With r²SCAN, we obtain for In3N8Sc5 (space group P3m1, no. 156) a calculated E_gap of 1.2 eV. With GW (G0W0@PBE), we obtain for AsScSe2Te (space group R3m, no. 160) (cell parameters taken from ScSbSe2Te) (remark: doubtful: the step to a band edge, which was taken from another method's bands, may not hold here) a calculated E_gap of 0.5 eV. Calculations on Ga2GeTe4 (space group I-4m2, no. 119) (cell parameters taken from GeSc2Te4) with GGA-PBE yield a calculated E_gap of 0.0 eV. Calculations on Cl8Cs4HgZn (space group Pm, no. 6) with r²SCAN yield a calculated E_gap of 3.5 eV. With r²SCAN+rVV10, we obtain for Hf3Si5Ti2Zr2 (space group C2, no. 5) a calculated E_gap of 0.0 eV. Calculations on V2SnGe (space group Pmmm) (at 8 GPa) with GGA-PBEsol yield a calculated E_gap of 0.0 eV. With r²SCAN, we obtain for an ultrathin sheet of boron nitride (BN) (biaxial in-plane strain ε = +2.4%) a calculated E_gap of 5.2 eV. With PBE0@PBE, we obtain for GaN3Y2 (space group I4/mmm, no. 139) (cell parameters taken from Y2InN3) a calculated E_gap of 2.2 eV.